DFT results

1. monoclinic HfO<sub>2</sub>, tellurium-on-oxygen substitution (Te<sub>O</sub>), charge -1, spin 1/2, on the O site with 3 Hf at a mean 2.08 Å, about C1 symmetry, nucleus: O with 3 Hf at 2.05 to 2.24 Å, 2.24 Å from the atom with the most spin: r²SCAN on HSE06 geometries quadrupole coupling eQVzz/h of ¹⁷O 1.82 MHz, net spin on the atom (in its Voronoi cell) 0.043 electrons
2. amorphous oxide with a metal composition of In:Ga:Zn = 1:2:1, O atom (bonded to 1 In, 1 Ga and 1 Zn; 3.35 Å from the defect) at interstitial H (charge -1; as a hydroxyl; nearest metals Ga at 2.4 Å, Zn at 2.6 Å, In at 3.0 Å, Ga at 3.1 Å and Ga at 3.5 Å): r2SCAN meta-GGA (remark: such values missed their lab check; a learned potential made the glass; it may ionize in a larger cell; metals trap two of the electrons, and in HSE06 such forms are almost never as stable as charge +1) quadrupole coupling C_Q of ¹⁷O 3.71 MHz, field-gradient asymmetry η 0.30
3. the transition state for diffusion of H into the Rh(100) surface, the most weakly bound atom of an adsorbed layer of 10.4 H atoms/nm² (6 per cell), with the others left on the surface, between its most stable site up to 2.15 Å deep and that 2.15 to 4.3 Å deep: rev-vdW-DF2 (remark: the saddle leads to a state with another adatom moved) largest displacement of a host atom (in the cell, from all its H atoms together) 0.15 Å, strain energy of the host lattice (in the cell, from all its H atoms together) 0.38 eV
4. clean α-Al<sub>2</sub>O<sub>3</sub>(0001) surface, etch step PF3(g) → F (on 1 Al) + PF2 (on 1 Al and 1 O), with the surface's Al-O parted (PF3 breaking its P-F bond), 1.37 nm² cell: r²SCAN+rVV10 (remark: charges from the smooth valence density) Bader charge of the reacting O atom at the transition state -1.54 e, Bader charge of the reacting Al atom at the transition state 2.48 e, Bader charge of the reacting P atom at the transition state 2.21 e, Bader charge of the reacting F atom at the transition state -0.80 e
5. amorphous In-Zn oxide (In:Zn = 1:1), O atom (bonded to 3 In; to 4 In without the defect; 2.71 Å from the defect) at an O vacancy (charge +2; the missing O was bonded to 4 In; nearest metals In at 2.3 Å, In at 2.5 Å, In at 2.7 Å, In at 2.8 Å and Zn at 3.1 Å): LAK on r²SCAN geometries (remark: such values missed their lab check; a learned potential made the glass; includes a lasting rearrangement of the glass) quadrupole coupling C_Q of ¹⁷O 4.65 MHz
6. oxygen vacancy in amorphous mixed Sn–Zn oxide, metal ratio Sn:Zn = 1:2, mean over sites: HSE06 (relaxed in HSE06) (remark: a learned potential made the glass; not checked against measurements) lowest single-hop barrier (charge +2, the vacancy moves) 0.51 eV
7. trigonal YOF, strontium-on-yttrium substitution (Sr<sub>Y</sub>): r²SCAN with HSE06 band edges + a polaron self-interaction correction (remark: a charge may not be stable; such peaks were too low in GaN; this method missed its lab check on levels) emission peak if radiative (electron capture at charge 0) 3.87 eV
8. beta-Ga<sub>2</sub>O<sub>3</sub> (C2/m), pair made of a fluorine-on-oxygen substitution and a magnesium-on-gallium substitution (F<sub>O</sub>–Mg<sub>Ga</sub>), charge +1, spin 1/2, on the O site with 3 Ga at a mean 1.91 Å and the Ga site with 6 O at a mean 2.00 Å, about C1 symmetry, nucleus: F with 1 Ga at 1.90 Å and 1 Mg at 2.11 Å, part of the defect, 3.1 Å from the atom with the most spin: HSE06 hybrid DFT (remark: in a test radical the isotropic part was over 25% off the all-electron value) principal ¹⁹F hyperfine value (smallest in size) -0.18 MHz, principal ¹⁹F hyperfine value (middle in size) -4.85 MHz, principal ¹⁹F hyperfine value (largest in size) -4.95 MHz, core-polarization part of the isotropic ¹⁹F hyperfine coupling 0.47 MHz
9. initially bare TiN(100), then modified (N replaced by O: 11.2 per nm²), recoil ejection of TiO from the surface, kick along the outward normal to the group TiO as a whole with ligands that it shared with its neighbours, which has 4 Ti-O and 3 O-Ti bonds to the surface and whose Ti lies 0.88 Å below the highest atom, 0.71 nm² cell at 0 K: PBEsol on r²SCAN geometries (remark: not checked against measurements) frozen-atom removal energy (to take neutral TiO far away with every atom frozen) 9.87 eV
10. aluminum nitride (AlN), pair made of a boron-on-aluminum substitution and a scandium-on-aluminum substitution (B<sub>Al</sub>–Sc<sub>Al</sub>), charge +1, spin 1/2, about Cs symmetry, nucleus: Al with 4 N at 1.88 to 1.90 Å, 4.61 Å from the atom with the most spin, mean of 2 alike: HSE06 hybrid DFT (remark: the isotropic part lacks core polarization) principal ²⁷Al hyperfine value (smallest in size) 2.31 MHz, principal ²⁷Al hyperfine value (middle in size) 2.33 MHz, principal ²⁷Al hyperfine value (largest in size) 5.84 MHz
11. the reaction C2H2* → CHC* + H* on Si/Ti-terminated C54-TiSi2(131) (axes a < b < c): optB88-vdW//rev-vdW-DF2 (remark: not checked against measurements) reaction energy (each species adsorbed separately) 0.64 eV
12. Si<sub>3</sub>H<sub>8</sub>* dissociation into SiH<sub>3</sub>SiHSiH<sub>3</sub>* and H* on Si-terminated Mo<sub>3</sub>Si(110) with 5.9 preadsorbed I atoms per nm², 1.35 nm² cell: harmonic transition-state theory on rev-vdW-DF2 (remark: this method missed its lab check on clean surfaces' barriers; the layer rearranges into a higher form than its reference, and a lower one may exist) log10 of the reaction probability per collision from the gas (300 °C, if the layer doesn't block it) -12.0